| Formula | System | Method | Fe–Cl bond length (avg.) [angstrom] | Mean Fe–O(hydroxido) bond length [angstrom] | d_avg(Fe–OH₂) [angstrom] | Number of H-bonds donated to outer-shell waters | n_HB accepted from outer-shell waters |
|---|---|---|---|---|---|---|---|
| aqueous [FeCl2(OH)(H2O)2]⁻ ion | trigonal bipyramidal, quintet | B3LYP-D4/C-PCM with 12 explicit outer waters | 2.433 | 1.963 | 2.237 | 5 | 8 |